r2SCAN+rVV10 run on InP(100)-(2×2), ending in P dimers with one H each, band of the bend of PH bonded to two In and P (the higher in wavenumber of 2 such; 4 modes per cell), supercell cross-section 1.4 nm² (remark: not checked against measurements) finished: IR intensity per cell with the field normal to the surface = 0.5 km/mol
r2SCAN+rVV10 run on Si(110) with adsorbed H covering the rest of the surface, band of the bend of H bonded to two Si (one mode per cell) at the reacting site after the step SiH3* → SiH* + H2(g) (at two bonded surface atoms (Si-SiH3 and Si-H)), supercell cross-section 1.3 nm² (remark: not checked against measurements; this method's intensities are noisy on Si and Ge, and weak ones by twofold or more; the product may have lower forms) finished: IR intensity per cell with the field normal to the surface = 1.9 km/mol
DFT (PBEsol) run on H-passivated Si0.5Ge0.5(100)-2×1 surface with one H atom per dimer atom, band of the Ge-H stretch of GeH bonded to Ge and two Si (one mode per cell) at the reacting site before the step Si-H* + HfCl4 → Si-HfCl3* + HCl, supercell cross-section 1.2 nm² (remark: not checked against measurements; one random arrangement of the alloy) finished: IR intensity per cell with the field normal to the surface = 22 km/mol
DFT (PBEsol) run on amorphous SiO2 with a surface OH density of 4.1 nm⁻², band of the Hf-N stretch of N bonded to two C and Hf (mixed with the rock of CH3 bonded to N; the higher in wavenumber of 2 such; one mode per cell) at the reacting site before the step O-H* + O-Hf(C5H5)(NMe2)2* → (O)2Hf(C5H5)(NMe2)* + HNMe2 (earlier: HfCp(NMe2)3 binds at O-H and loses NMe2 as HNMe2), supercell cross-section 1.5 nm² (remark: not checked against measurements; one small patch, and a learned potential made the glass; rough, from few k-points) finished: total in-plane IR intensity per cell (both components added) = 21 km/mol
DFT (PBEsol) run on NH2/H-terminated AlN(10-10) (one NH2 on each surface Al, one H on each surface N), band of the bend of NH bonded to three Al (2 modes per cell) at the reacting site after the step N-H* + Hf(NEtMe)4 → N-Hf(NEtMe)3* + HNEtMe, supercell cross-section 0.9 nm² (remark: not checked against measurements; the product may have lower forms) finished: IR intensity per cell with the field normal to the surface = 0.6 km/mol
DFT (PBEsol) run on hydroxylated rutile SnO2(110), with 4.7 terminal OH and 4.7 bridging OH per nm², band of the O-H stretch of weakly hydrogen-bonded OH bonded to Sn (6 modes per cell), supercell cross-section 1.3 nm² (remark: not checked against measurements; rough, from few k-points) finished: total in-plane IR intensity per cell (both components added) = 790 km/mol
r2SCAN+rVV10 run on hydroxylated alpha-Al2O3 (0001) carrying 15.3 × 10¹⁴ bridging OH/cm², band of the C-C stretch of CH bonded to two C and Hf (mixed with the bend of CH bonded to two C and Hf; the 4th highest in wavenumber of 4 such; one mode per cell) at the reacting site after the step O-H* + Hf(MeCp)2Me(OMe) → O-Hf(MeCp)2(OMe)* + CH4, supercell cross-section 1.4 nm² (remark: not checked against measurements; the product may have lower forms) finished: IR intensity per cell with the field normal to the surface = 0.1 km/mol
DFT (PBEsol) run on β-Si3N4(0001) surface terminated with 6.0 NH2 and 6.0 NH per nm², band of the N-H stretch of hydrogen-bonded NH bonded to two Si (mixed with the antisymmetric C-H stretch of CH2 bonded to C and Si; the lower in wavenumber of 2 such; 2 modes per cell) at the reacting site after the step N-H* + Si(nPr)Cl3 → N-Si(nPr)Cl2* + HCl, supercell cross-section 1.5 nm² (remark: not checked against measurements; the product may have lower forms) finished: IR intensity per cell with the field normal to the surface = 140 km/mol
rev-vdW-DF2 run on adsorbate-free Ru(0001), band of the Mo-F stretch of F bonded to Mo (one mode per cell) at the reacting site after the step MoF6 → MoF5* + F*, supercell cross-section 1.0 nm² (remark: not checked against measurements; the product may have lower forms) finished: IR intensity per cell with the field normal to the surface = 48 km/mol
r2SCAN+rVV10 run on NH2/OH/NH-terminated amorphous Si2N2O (1.7, 3.4 and 3.4 groups/nm², respectively), band of the O-H stretch of hydrogen-bonded OH bonded to Si (the higher in wavenumber of 2 such; one mode per cell), supercell cross-section 1.2 nm² (remark: not checked against measurements; one small patch, and a learned potential made the glass) finished: IR intensity per cell with the field normal to the surface = 12 km/mol
DFT (PBEsol) run on Ge(100)-(2×1)-H phase with all dimers doubly occupied as H–Ge–Ge–H, band of the wag of CH2 bonded to C and N (mixed with the umbrella of CH3 bonded to C; 3 modes per cell) at the reacting site after the step Ge-H* + Hf(NEtMe)4 → Ge-Hf(NEtMe)3* + HNEtMe, supercell cross-section 1.3 nm² (remark: not checked against measurements; the product may have lower forms; rough, from few k-points) finished: total in-plane IR intensity per cell (both components added) = 12 km/mol
rev-vdW-DF2 run on bare Mo(110), band of the symmetric C-H stretch of CH2 bonded to C and S (one mode per cell) at the reacting site after the step EtSH → SEt* + H* (EtSH dissociates at a bond to H), 1.1 nm² cell (remark: not checked against measurements; the product may have lower forms) finished: IR intensity per cell with the field normal to the surface = 1.3 km/mol
DFT (PBEsol) run on 4H-SiC(0001) surface with each topmost Si atom terminated by one H, band of the Si-H stretch of SiH bonded to three C (the higher in wavenumber of 2 such; 2 modes per cell) at the reacting site after the step Si-H* + HfCl4 → Si-HfCl3* + HCl, supercell cross-section 1.0 nm² (remark: not checked against measurements; the product may have lower forms; rough, from few k-points) finished: total in-plane IR intensity per cell (both components added) = 0.7 km/mol